Q: What does transition-state theory on optB88-vdW//r²SCAN+rVV10 (no better than guessing on published processes) give for the initial uptake of tetrakis(dimethylamido)hafnium after the inhibitor acetic acid (100 Pa; a full layer wherever it stays) on bare W(110) surface versus a methylated amorphous SiO2 surface used to model SiOCH, with 2.8 Si-CH3 and 1.4 OH per nm² (precursor partial pressure 10 Pa) (remark: r2SCAN+rVV10 missed its lab check on sticking probabilities; first steps on ideal surfaces, not a film's selectivity; one patch of a glass that a learned potential made; the slab may have a lower form; this approach missed its lab check on selectivity; uptake on SiOCH is rough; uptake on W(110) is rough)?
A: The orders of magnitude by which uptake on W(110) is faster than on SiOCH at 150 °C is -30.4, the orders of magnitude by which uptake on W(110) is faster than on SiOCH at 250 °C is -24.8 and the orders of magnitude by which uptake on W(110) is faster than on SiOCH at 350 °C is -21.1.